## bare Ru(0001) vs. a-HfO2 (6.7 OH/nm²), initial uptake of HfCl4 after the inhibitor bis(dimethylamino)dimethylsilane (100 Pa; a full layer wherever it stays), precursor at 10 Pa
transition-state theory on optB88-vdW//r2SCAN+rVV10 (no better than guessing on published processes) results
remark: r2SCAN+rVV10 missed its lab check on sticking probabilities; first steps on ideal surfaces, not a film's selectivity; one patch of a glass that a learned potential made; the limits are for a further step that takes 1 s or no time; this approach missed its lab check on selectivity; uptake on HfO2 may be too high; uptake on Ru(0001) may be too high
lower bound on the base-10 logarithm of the uptake rate on Ru(0001) relative to HfO2 at 150 °C: -5.0
lower bound on the base-10 logarithm of the uptake rate on Ru(0001) relative to HfO2 at 250 °C: -7.3
lower bound on the base-10 logarithm of the uptake rate on Ru(0001) relative to HfO2 at 350 °C: -8.3
upper limit of the log10 uptake-rate ratio Ru(0001)/HfO2 at 150 °C: -1.0
upper limit of the log10 uptake-rate ratio Ru(0001)/HfO2 at 250 °C: -1.7
upper limit of the log10 uptake-rate ratio Ru(0001)/HfO2 at 350 °C: -1.6